Simulation summary

Within PBEsol on r²SCAN+rVV10 geometries, a vacuum-separated ZrO2 (001) slab containing 6 cation layers and constructed from the monoclinic structure (space group P21/c) (2×1 cell, bare, 2 Dy on Zr sites and 1 O vacancy per 54 Å² cell, dopants in the outermost cation layer) (remark: the same calculation in r2SCAN+rVV10 missed its lab check; includes the doped film's leaving its phase with the dopants in the middle) is found to have a segregation energy of Dy from the film's middle, negative if favorable of -0.187 eV per Dy.
a free-standing (100) slab of polar orthorhombic (Pca21) HfO2 with 6 cation layers (Dy-doped in the second cation plane, 2 Hf replaced and 1 O removed per 1×2 cell of 51 Å², no adsorbates, polar axis c) was studied in one-shot HSE06 on r²SCAN+rVV10 orbitals and geometries (remark: the same calculation in r2SCAN+rVV10 missed its lab check; the doped film is only metastable with the dopants in the middle; includes a rearrangement of a face with the dopants in the middle), where its segregation energy of Dy from the film's middle, negative if favorable equals -0.169 eV per Dy.